{"compound": "neutral complex [Zn(C₂H₃O₂)(OH)(H₂O)₃] in water", "system": "trigonal bipyramidal, singlet, ligand bound by 1 carboxyl O; ligand, in any protonation state: acetate", "method": "B3LYP-D4/C-PCM with no outer waters", "highest harmonic wavenumber [cm-1]": 3835}
{"compound": "bare TiN(100) slab", "system": "reaction RuCp2 → C10H9Ru* + H* (by C-H scission, with the H going to the surface's N; RuCp2 = bis(cyclopentadienyl)ruthenium) at a full inhibitor layer of ethanol (bound by EtOH → C2H5O* + ½ H2; 6.7 per nm²), less one molecule per cell,, 1.78 nm² periodic slab model", "method": "r²SCAN+rVV10", "Bader charge of the reacting Ti atom at the transition state [e]": 1.89, "Bader charge of the reacting N atom at the transition state [e]": -1.71, "Bader charge of the reacting C atom at the transition state [e]": -0.42, "Bader charge of the reacting H atom at the transition state [e]": 0.40}
{"compound": "4H-silicon carbide", "system": "O replacing C (O_C), 4H polytype, charge +2, on the C site with 4 Si at 1.88 to 1.90 Å, atom: C with 4 Si at 1.84 to 1.93 Å, 3.1 Å from the defect", "method": "PBEsol ΔSCF on r²SCAN geometries", "remark": "such values missed their lab check", "core-level C 1s binding-energy shift (relative to the same site in the perfect crystal) [eV]": 0.95, "core-level C 1s binding-energy shift (relative to the mean over C's sites in the perfect crystal) [eV]": 0.98}
{"compound": "amorphous In-Ga-Zn oxide (In:Ga:Zn = 2:2:1)", "system": "In atom (bonded to 6 O; 3.55 Å from the defect) at interstitial H (charge -1; as a hydroxyl; nearest metals In at 2.6 Å, In at 2.6 Å, In at 2.7 Å, Ga at 2.8 Å and In at 2.8 Å)", "method": "LAK on r²SCAN geometries", "remark": "such values missed their lab check, which had only other elements; a learned potential made the glass; it may ionize in a larger cell; metals trap two of the electrons, and in HSE06 such forms are almost never as stable as charge +1; the sign means little, as η is near 1", "quadrupole coupling C_Q of ¹¹⁵In [MHz]": -158}
{"compound": "bare (111) face of copper", "system": "HfCl4 adsorbed on a full inhibitor layer of butanethiol (bound by BuSH → C4H9S* + ½ H2; 6.1 per nm²), 1.48 nm² surface unit cell, gas-phase pressure of 10 Pa", "method": "transition-state theory on optB88-vdW//r²SCAN+rVV10", "remark": "not checked against measurements; with estimated vibrations", "log10 of the equilibrium fractional coverage by the intact molecule, ignoring reactions (250 °C)": -9.2}
{"compound": "amorphous Si₃N₄ with 4.3 NH₂ and 4.3 NH per 100 Å² of surface", "system": "dicarbonyl(methylcyclopentadienyl)(nitrosyl)molybdenum adsorbed, 1.16 nm² periodic slab model", "method": "transition-state theory on ωB97M-V//r²SCAN+rVV10", "remark": "not checked against measurements; one patch of a glass that a learned potential made; the slab has a lower form", "Arrhenius activation energy of molecular desorption (250 °C) [eV]": 0.86, "log10 of the rate constant of molecular desorption in s⁻¹ (150 °C)": 7.8, "log10 of the rate constant of molecular desorption in s⁻¹ (250 °C)": 9.8, "log10 of the rate constant of molecular desorption in s⁻¹ (350 °C)": 11.1, "log10 of the rate constant of molecular desorption in s⁻¹ (450 °C)": 12.0}
{"compound": "RhCp(CO)2 adsorbed on Rh(111) precovered with 5.7 CO per nm²", "system": "1.57 nm² cell", "method": "rev-vdW-DF2", "net Bader charge on the adsorbate [e]": 0.29, "work function change on adsorption [eV]": -0.98, "highest harmonic wavenumber of the adsorbate [cm-1]": 3177}
{"compound": "surface-bound CH₃NH on silicon-terminated Mo₃Si(110)", "method": "rev-vdW-DF2", "net Bader charge on the adsorbate [e]": -0.68, "work function change on adsorption (one adsorbate per 1.35 nm²) [eV]": -0.38, "highest harmonic wavenumber of the adsorbate [cm-1]": 3340}